Calculated properties

1. monoclinic Ge2Si5 (C2/m), neutral germanium on the silicon site (Ge_Si) (site 2 of 5), supercell size: 42 atoms, chemical potential limit: Si-rich: GGA-PBEsol defect formation enthalpy ΔH_f -0.01 eV
2. Ga3PSb2 (P3m1), neutral P vacancy, 24-atom cell, from the pure elements: GGA-PBE (remark: doubtful: it includes the strain energy of another functional's geometry) defect formation enthalpy ΔH_f 1.89 eV
3. monoclinic ordered Ta0.25Nb0.75S2 (P2/m), neutral sulfur vacancy defect (Vac_S) (site 1 of 4), 24-atom supercell, elemental reference states: PBE+D3(BJ) defect formation enthalpy ΔH_f 3.11 eV
4. rhombohedral InScZnO4 (R3m), neutral oxygen vacancy defect (Vac_O) (next to 1 Sc and 3 Zn), 28-atom supercell, elemental reference states: DFT-LDA defect formation enthalpy ΔH_f 5.13 eV
5. cubic ordered Al0.75Ga0.25N (Pm-3m), neutral nitrogen vacancy defect (Vac_N) (next to 4 Al and 2 Ga), 32-atom supercell, elemental reference states: PBE+D3(BJ) (remark: doubtful: it includes the strain energy of another functional's geometry) defect formation enthalpy ΔH_f 5.08 eV
6. CuAu-ordered InGaSb2 (P-4m2), neutral In vacancy, 32-atom cell, from the pure elements: SevenNet-l3i5 (machine-learned potential) defect formation enthalpy ΔH_f 0.99 eV
7. B20 cobalt monogermanide (P2_13), neutral germanium vacancy defect (Vac_Ge), supercell size: 32 atoms, chemical potential limit: Co-rich: DFT-LDA (remark: doubtful: it includes the strain energy of another functional's geometry) defect formation enthalpy ΔH_f 1.84 eV
8. orthorhombic Sc4AlInN6 (Cmmm), neutral aluminum on the scandium site (Al_Sc) (site 1 of 2), 24-atom supercell, elemental reference states: GGA-PBE defect formation enthalpy ΔH_f 1.97 eV
9. NiSi2 (Fm-3m), neutral Si interstitial, 24-atom cell, Si-rich: GGA-PBEsol defect formation enthalpy ΔH_f 4.02 eV
10. In2Ga3Al3N8 (Pm), neutral In vacancy (site 1 of 2), 32-atom cell, from the pure elements: PET-OMat-S (machine-learned potential) defect formation enthalpy ΔH_f 5.23 eV
11. demicheleite-(Cl) (bismuth sulfide chloride), neutral bismuth self-interstitial (Bi_i), 24-atom supercell, elemental reference states: PBEsol+D3 (remark: doubtful: it includes the strain energy of another functional's geometry) defect formation enthalpy ΔH_f 1.83 eV
12. CuNiSe2 (P3m1), neutral Se-on-Cu antisite (site 1 of 3), 36-atom cell, from the pure elements: GGA-PBEsol defect formation enthalpy ΔH_f 0.92 eV
13. L10 MnGa (P4/mmm), neutral Ga-on-Mn antisite, 32-atom cell, Ga-rich: GGA-PBEsol defect formation enthalpy ΔH_f 0.45 eV
14. orthorhombic NbPt2Si3 (Pmc2_1), neutral niobium self-interstitial (Nb_i), 24-atom supercell, elemental reference states: GGA-PBEsol (remark: doubtful: it includes the strain energy of another functional's geometry) defect formation enthalpy ΔH_f 2.95 eV
15. ordered AlTe0.5Se0.125S0.375, neutral selenium on the tellurium site (Se_Te) (site 1 of 2) in a sheet, 32-atom supercell, elemental reference states: r²SCAN defect formation enthalpy ΔH_f -1.02 eV
16. rhombohedral antimony tritelluride (R-3m), neutral antimony on the tellurium site (Sb_Te) (3-fold site), supercell size: 35 atoms, chemical potential limit: Te-rich: rev-vdW-DF2 (remark: doubtful: it includes the strain energy of another functional's geometry) defect formation enthalpy ΔH_f 0.80 eV
17. trigonal ordered Sn0.5Ge0.25Si0.25 (P3m1), neutral tin vacancy defect (Vac_Sn) (site 3 of 4), 32-atom supercell, elemental reference states: WC (remark: doubtful: it includes the strain energy of another functional's geometry) defect formation enthalpy ΔH_f 2.61 eV
18. monoclinic GeSi2 (C2/m), neutral interstitial copper atom (Cu_i), supercell size: 36 atoms, chemical potential limit: Ge-rich: GGA-PBE (remark: doubtful) defect formation enthalpy ΔH_f 1.49 eV
19. trigonal ordered Mg0.25Zn0.75O (P3m1), neutral magnesium on the zinc site (Mg_Zn) (site 1 of 6), 48-atom supercell, elemental reference states: r²SCAN defect formation enthalpy ΔH_f -2.55 eV
20. triclinic ordered Ga0.4Al0.6As0.6Sb0.4 (P1), neutral aluminum on the antimony site (Al_Sb) (next to 3 Al and 1 Ga), 30-atom supercell, elemental reference states: RPBE (remark: doubtful: it includes the strain energy of another functional's geometry) defect formation enthalpy ΔH_f 2.14 eV
21. tetragonal LiPt3CdZn3 (P-4m2), neutral zinc vacancy defect (Vac_Zn) (next to 2 Cd, 2 Li, 6 Pt and 2 Zn), 32-atom supercell, elemental reference states: SevenNet-l3i5 (machine-learned potential) defect formation enthalpy ΔH_f 1.60 eV
22. GaAl5N6 (P31m), neutral N vacancy (site 3 of 3), 36-atom cell, from the pure elements: r2SCAN+rVV10 (remark: doubtful: it includes the strain energy of another functional's geometry) defect formation enthalpy ΔH_f 6.08 eV
23. tetragonal ordered Cs0.5Rb0.5Os2O6 (I-4m2), neutral oxygen vacancy defect (Vac_O) (site 2 of 2), 36-atom supercell, elemental reference states: MACE-MPA-0 (machine-learned potential) defect formation enthalpy ΔH_f 3.21 eV
24. CsCl-type AgY, neutral silver vacancy defect (Vac_Ag), supercell size: 32 atoms, chemical potential limit: Y-rich: GGA-PBEsol defect formation enthalpy ΔH_f 0.77 eV